amorphous SiO2 surface bearing 4.1 OH groups per nm², reaction O-H* + SiH3(NMe2) → O-SiH3* + HNMe2 (first ligand exchange), 1.45 nm² cell by r2SCAN+rVV10 (remark: this method missed its lab check on barriers; a lower path may exist; one patch of a glass that a learned potential made) → forward reaction barrier from the adsorbed state 0.13 eV, energy of the transition state above the separated reactants -0.69 eV, Ea,rev (from adsorbed products) 0.55 eV, ΔE‡_overall, largest rise from any state to a subsequent one, desorption step included 0.66 eV